| formula | symmetry | theory | reduction in band dispersion at E_F by G₀W₀ corrections to r²SCAN [%] | occupied quasiparticle bandwidth from one-shot GW on r2SCAN [eV] | G0W0 quasiparticle weight at the Fermi level (r2SCAN starting point) |
|---|---|---|---|---|---|
| Ba3Pb2BiO9 | P-1, No. 2 | G₀W₀@r2SCAN | -11 | 9.98 | 0.659 |
| Sr4Nb5O15 | C2/m, No. 12 | G₀W₀@r2SCAN | 7 | 0.77 | 0.628 |
| rutile TaO2 | P42/mnm | G₀W₀@r2SCAN | 0.00 | 1.98 | 0.652 |
| TaO | Pm-3m | G₀W₀@r2SCAN | 2 | 10.43 | 0.714 |